Simulation summary

DFT (r2SCAN) predicts that MnNi3 (R-3m) has a saturation magnetisation μ_0M_s of 1.44 T and a spin polarisation at the Fermi level of -58 %. Measurements on MnNi3 (Cu3Au(L1_2) type, ordered, Pm-3m) find a saturation magnetisation of 1.09 T (extrapolated to 0 K, highest reported value).
DFT (r2SCAN) predicts that AgLiCs₂F₄ (I-4) has a NN Li–F separation of 1.88 Å, a NN Ag–F separation of 2.30 Å and a NN Cs–F separation of 2.88 Å.